S at the fcc Cu Σ19(331)[1-10] symmetric tilt grain boundary, one solute atom per 1.11 nm² by r2SCAN (remark: only its sign was checked against measurements) -> Rice-Wang strengthening energy per solute atom (positive = strengthening, negative = embrittling), solute in its most stable site on either fracture surface -1.86 eV, areal change in separation energy caused by the solute, for the most favorable site on either fracture surface -0.27 J/m²
bond-breaking step that turns adsorbed CH3N(C)CH2CH2NCH2 into adsorbed CH3N(C)CH2CH2NCH plus hydrogen adatom on Al/Ni-terminated NiAl(110) by rev-vdW-DF2 -> transition-state C–H bond length for the bond being broken 1.60 Å, imaginary frequency of the transition state (magnitude, rigid slab) 755 cm-1, net Bader charge of the adsorbate at the transition state -2.08 e, ZPE correction to the forward barrier -0.15 eV
CuCl(110), ligand transfer Cl* + Hacac → acac* + HCl, which hands acac to a top Cu atom (originally bonded to 3 Cl), 1.60 nm² cell by rev-vdW-DF2//r2SCAN+rVV10 (remark: r2SCAN+rVV10 missed its lab check on barriers; a lower path may exist; the whole slab distorted, so it may not be the real surface) -> intrinsic barrier from the adsorbed state 1.45 eV, apparent activation barrier relative to the separated reactants 0.75 eV, reverse barrier from the adsorbed products 0.01 eV
non-crystalline InGaZnO4, In atom (neighbours O at 2.14, 2.14, 2.15, 2.17 and 2.25 Å; nearest metal In at 3.19 Å; 4.31 Å from the defect) at an O vacancy holding one H (charge 0; as H on metal; the missing O was bonded to 1 In, 1 Ga and 1 Zn; nearest metals Ga at 1.8 Å, In at 2.0 Å, Zn at 2.5 Å, Zn at 2.8 Å and Ga at 3.6 Å) by r2SCAN (remark: not checked against measurements; a learned potential made the glass; it may ionize in a larger cell; this method's Ga and In couplings were 30 to 70% too small in two measured radicals; the isotropic part lacks core polarization; this form is never the stable one in HSE06) -> isotropic part of the ¹¹⁵In hyperfine tensor 104 MHz, principal ¹¹⁵In hyperfine coupling constant of least magnitude 103 MHz, ¹¹⁵In hyperfine coupling tensor principal component (intermediate in magnitude) 103 MHz, principal value of A(¹¹⁵In) with the largest magnitude 106 MHz